Calculated properties

| formula | space group | system | method | remark | result |
|---|---|---|---|---|---|
| (110) Y4ScCu5 surface | P4/mmm, no. 123 | d_slab = 4.8 Å | DFT (LDA) | doubtful | density of states within about 0.2 eV of the Fermi level 1.084 states/eV per atom |
| NbTi2Si2C5 | P3m1 | neutral C vacancy (next to 3 Nb and 1 Si), 30-atom cell | DFT-r2SCAN | - | density of states within about 0.4 eV of the Fermi level 0.320 states/eV per atom |
| CdMgZnS3 | Pm, no. 6 | - | DFT-PBEsol | - | density 3.730 g/cm³; mean distance to the nearest neighbour 2.389 Å; lattice constant a 6.897 Å; lattice constant b 3.965 Å; lattice constant c 9.980 Å; β of the conventional cell 103.3 ° |
| Ag2VAsO6 | P-1, no. 2 | Ge_As center, 1 in every 4 substituted | r2SCAN+D3(BJ)-ATM | doubtful: it includes the strain energy of another functional's geometry | substitution energy 0.08 eV |
| AlB2-type yttrium disilicide | - | Be_Si center, 1 in every 16 substituted | WC | - | density of states within about 0.4 eV of the Fermi level 0.505 states/eV per atom |
| dihafnium silicide | I4/mcm, no. 140 | - | LDA (VWN) | - | density of states within about 0.4 eV of the Fermi level 0.480 states/eV per atom |
| CaRhIrSn2 | P4/nmm, no. 129 | - | LAK | - | density of states within about 0.4 eV of the Fermi level 0.484 states/eV per atom |
| Sc2ZrPd | P4/mmm | neutral Pd-on-Zr antisite, 32-atom cell, from the pure elements | PET-OMAD-S (machine-learned potential) | - | formation energy -0.97 eV |
| Hf2ZrS2Se4 | C2/m, no. 12 | - | MACE-MPA-0+D3(BJ) (machine-learned potential) | without LO-TO splitting | highest zone-center phonon 309 cm⁻¹ |
| Mg2Ga | P31m, no. 157 | neutral Mg_Ga center (site 2 of 2), 54-atom simulation cell, Ga-rich chemical potentials | DFT-PBEsol | - | formation energy 0.91 eV |
| (001) ZrPtPd2 surface | Cmcm, no. 63 | d_slab = 6.9 Å | SOGGA | doubtful: it includes the strain energy of another functional's geometry | surface energy 1.95 J/m² |
| (100) SrScSb surface | P4/nmm, no. 129 | d_slab = 11.3 Å | DFT-r2SCAN | - | density of states within about 0.2 eV of the Fermi level 0.917 states/eV per atom |
| BaPt3 | R-3m, no. 166 | - | r2SCAN+SOC | doubtful: it includes the strain energy of another functional's geometry | formation energy -0.68 eV per atom |
| HgZn2S3 | P21 | (110) surface, 11.4 Å film | DFT-PBEsol | - | ionization energy 5.93 eV |
| RhCo4 | P-6m2, no. 187 | - | DFT-r2SCAN | - | density of states within about 0.4 eV of the Fermi level 0.839 states/eV per atom; spin polarisation near the Fermi level -58.14 %; largest spin moment on one atom 2.050 μB |
| Rb4AlIn2GaAs4O2 | P1 | - | SOGGA | doubtful: it includes the strain energy of another functional's geometry | energy of mixing from Rb2InGaAs2O and Rb2AlInAs2O in the Cm structure 0.659 meV/atom |